DFT results

orthorhombic Al1 Y6 Zn5 in Cmmm | hybrid DFT (HSE06) | computed E_gap 0.00 eV
tetragonal ordered Ba₀.₂₅Ca₀.₇₅Se(110) surface in P4/mmm, 12.2 Å thick layer | EV93 | computed E_gap 2.40 eV
tetragonal Ba1 Fe1 Si3(100) surface in I4mm, 12.7 Å thick layer | hybrid DFT (HSE06) | computed E_gap 0.00 eV
trigonal Mn1 O6 Sr1 Te1 in P312 | HSE12 | computed E_gap 4.57 eV
orthorhombic As1 Rh1 S1 in Pmn2₁ | hybrid DFT (HSE06) | computed E_gap 0.84 eV; vs measured: As1 Rh1 S1 (phase not stated): band gap = 1.2 eV
B2 Ca1 Ir2, (010) slab, around 9 Å in thickness | HSE12s | computed E_gap 0.00 eV
HfFe4Ge6 in I-42m | DFT (PBEsol) | computed E_gap 0.32 eV
Sc3CoIn2 in P4/mmm, (110) surface, 6.7 Å film | hybrid DFT (HSE06) | computed E_gap 0.00 eV
monoclinic ordered Sr₁.₅Ca₀.₅AuO₂Cl in Pm | hybrid DFT (HSE06) | computed E_gap 3.96 eV
trigonal Ag1 Mg7 Pd2(11-20) surface in P3m1, 6.9 Å thick layer | hybrid DFT (HSE06) | computed E_gap 0.00 eV
orthorhombic Au3 Bi1 F18 Sb2 in Immm | DFT (r2SCAN) | computed E_gap 0.00 eV
monoclinic Sn1 Te8 Ti1 Zr2 in P2/m, 2D sheet, 2-layer | DFT (r2SCAN) | computed E_gap 0.00 eV
La2BiS in R-3m, (11-20) surface, 10.9 Å film | hybrid DFT (HSE06) | computed E_gap 0.00 eV
orthorhombic Cd2 Ga1 Li1 S2 Se2 in Fmm2 | hybrid DFT (HSE06) | computed E_gap 2.64 eV
trigonal B1 Hf4 In2 N1(10-10) surface in P-3m1, 8.6 Å thick layer | hybrid DFT (HSE06) | computed E_gap 0.00 eV
trigonal C1 N3 Nb2 Ta2(11-20) surface in P-3m1, 4.6 Å thick layer | hybrid DFT (HSE06) | computed E_gap 0.00 eV